Simulation summary

CaRu2As2 (space group I4/mmm) (r2SCAN structure) was studied in HSE06, where its ballistic conductance per area (across the (001) plane) equals 0.432 ×10¹⁵ S/m², its ballistic conductance per area (across the (100) plane) equals 0.320 ×10¹⁵ S/m², its ballistic conductance per area (across the (110) plane) equals 0.308 ×10¹⁵ S/m², its ballistic conductance per area (across the (101) plane) equals 0.338 ×10¹⁵ S/m² and its ballistic conductance per area (across the (111) plane) equals 0.321 ×10¹⁵ S/m². A platinum dopant on a hafnium site in ordered Hf$_{0.5}$Zr$_{0.5}$O$_2$ (space group Pc) (spin magnetic moments of 1 and 0 μB in charge states -1 and -2, respectively, metastable in charge state -1) was studied in HSE06 (remark: such energies were too low in their lab check), where its vertical emission energy if radiative (electron capture at charge -1) equals 2.27 eV and its vertical photoionization energy (electron release from charge -2) equals 4.66 eV. a pair of neutral He and Sn atoms in vacuum (lowest-lying state found, measured from the free-atom dissociation limit) was studied in scalar-relativistic PBE0 (remark: not checked against measurements), where its interaction energy (2.4 Å apart) equals 0.074 eV and its interaction energy (2.6 Å apart) equals 0.024 eV. Within LDA, 4-layer WS$_2$ with AbA BcB CaC AbA stacking (site order: bottom to top, uppercase = anion) (remark: not checked against measurements) is found to have a spacing between the facing atomic planes of layers 1 and 2 (from the bottom) of 2.936 Å, a spacing between the facing atomic planes of layers 2 and 3 (from the bottom) of 2.940 Å and a spacing between the facing atomic planes of layers 3 and 4 (from the bottom) of 2.936 Å. the gas-phase electron-impact dissociative ionization MoF$_5$Cl + e⁻ → Cl⁺ + MoF$_5$ + 2e⁻ was studied in CCSD(T)//ωB97X-D3(BJ) (remark: not checked against measurements; some of this molecule's thresholds have a large triples correction), where its thermochemical threshold energy at 0 K equals 14.93 eV. the gas-phase reaction Ta(NEt)(NEtMe)3 → Ta(NEt)(NEtMe)2 + NEtMe was studied in ωB97M(2)//PBE0-D3(BJ) (remark: not checked against measurements), where its bond dissociation enthalpy at 298 K equals 389.2 kJ/mol. Within HSE06, a regular Si atom (as a self-trapping site) near the interface of Si4O5N2 on Si(001) (z = 0.6 Å into a-Si$_4$O$_5$N$_2$ (z = 0 at interface 1), bonding neighbors: 1 N, 3 O) (remark: one site in one model) is found to have a net spin moment (charge state 0) of 0.00 μB. Within ωB97M-V//ωB97X-D3(BJ), gaseous SiF2(OEt) (name: ethoxodifluorosilicon) is found to have a Si 3s share of the extra electron's orbital in the relaxed anion of 40 %, a Si 3p share of the extra electron's orbital in the relaxed anion of 36 %, a F 2p share of the extra electron's orbital in the relaxed anion of 13 % and a root-mean-square radius of the extra electron's orbital in the relaxed anion of 1.6 Å. Within RPBE//r²SCAN+rVV10, the etch step (*O)2SiF2 + HF(g) → (*O)SiF3 + *OH (HF breaking the Si-O back bond) on fluorine-terminated (0001) surface of α-quartz SiO$_2$ (9.7 F atoms per nm²) (1.44 nm² surface cell) (remark: not checked against measurements) is found to have an adsorption energy before reaction (negative if bound) of 0.00 eV, a reaction energy (from the separated reactants to the product) of 0.27 eV and a reaction energy (from the separated reactants to the product, at the best site found) of -0.09 eV. The reaction Zn(OCH3)2* → Zn vacancy + Zn(OCH3)2(g) at a top Zn atom (originally bonded to 4 F and 1 O) on fluorinated wurtzite ZnO(10-10), with 11.9 F per nm² (1.34 nm² cell) was studied in rev-vdW-DF2//r²SCAN+rVV10 (remark: not checked against measurements; the surface is metastable, as it has a lower form), where its desorption energy of the etch product equals 2.92 eV. Within LAK + Landauer transport, W at the Σ11 (113) symmetric tilt boundary about [1-10] in fcc Rh (substitutional (Rh replaced), solute loading 8.35 atoms per nm²) (remark: the same calculation in r2SCAN missed its lab check on pure metals' clean boundaries; the solute hardly binds there; the solute's site lies off the boundary plane; may not be converged) is found to have a specific resistance added to the clean boundary's of 0.589 fΩ m², a specific resistance of 0.775 fΩ m², a mean electron reflection probability of 64.9 % and a Landauer conductance per area of 0.8369 ×10¹⁵ S/m². The band of the Ge-H stretch of GeH bonded to three Si (one mode per cell) at the reacting site after the step Cl* + H* → HCl(g) (with one atom from each of two neighbouring top atoms that aren't dimerised (SiH-Cl and GeH-H); each site atom also has an outer H) on otherwise H-covered Si(001)-2×1 (2.4 nm² cell) was studied in r²SCAN+rVV10 (remark: the product may have lower forms), where its mean length of the stretching bonds equals 1.539 Å and its Cartesian force constant between the bond's two atoms (along the bond) equals 15.1 eV/Å². MoO on Si-terminated tetragonal MoSi$_2$(112) with 12.1 preadsorbed O atoms per nm² (surface cell area 1.24 nm²) was studied in rev-vdW-DF2 (remark: the surface itself rearranges; the layer rearranges into a higher form than its reference, and a lower one may exist; an adsorbed atom has sunk below the surface; the layer has a lower arrangement that the search missed; may include a further rebuilding of the surface), where its net Bader charge on the adsorbate equals -0.62 e, its work function change on adsorption equals 0.20 eV and its highest harmonic wavenumber of the adsorbate equals 675 cm-1. A Zn atom (bonded to 4 O at 1.94 to 2.03 Å) in non-crystalline In–Ga–Zn oxide with [In]:[Ga]:[Zn] = 3:1:2 (undefected host, quenched structure no. 1) was studied in r²SCAN with semicore states (remark: such values missed their lab check; a learned potential made the glass), where its quadrupole coupling C_Q of ⁶⁷Zn equals 12.8 MHz. An H atom (neighbours Ga at 1.54 Å (which has 3 O); nearest O at 2.86 and 2.86 Å) at an O vacancy holding one H (charge -1; as H on metal; the missing O was bonded to 3 In and 1 Ga; nearest metals Ga at 1.9 Å, In at 2.6 Å, In at 2.7 Å, In at 3.1 Å and Ga at 3.2 Å) in InGaZnO$_4$ in a low-density amorphous state at 5.53 g/cm³ was studied in r2SCAN (remark: such values missed their lab check, which had only other elements; a learned potential made the glass; metals trap two of the electrons, and in HSE06 such forms are almost never as stable as charge +1; includes a lasting rearrangement of the glass), where its quadrupole coupling C_Q of ²H equals 0.078 MHz and its field-gradient asymmetry η equals 0.03. A C atom (in C3H9Si; bonded to 3 H and Si; one of 3 alike) of reacted SiMe3Cl (split into C3H9Si (on O) and Cl (on Zr)) on surface-hydroxylated m-ZrO$_2$(-111) (4.5 OH_br/nm²) (adsorbed at an areal density of 0.75/nm²) was studied in r²SCAN+rVV10 (remark: other products may be lower), where its bond length C-H equals 1.09 Å, its bond length C-Si equals 1.87 Å and its height above the adsorbate-free surface's top heavy atom equals 1.7 Å.